| Crystal | System | Functional | Remark | Fermi energy, from the orthorhombic Hf₀.₅Zr₀.₅O₂ VBM, at which charge states 0 and -1 are equally stable [eV] |
|---|---|---|---|---|
| an O vacancy with 2 Al in place of Hf and Zr beside it near the interface of orthorhombic Hf0.5Zr0.5O2(100) on amorphous SiO2 | 0.3 Å into the orthorhombic Hf0.5Zr0.5O2 from interface 1 | HISS | one site in one model; one charge is only metastable; the same calculation in HSE06 missed its lab check | 6.48 |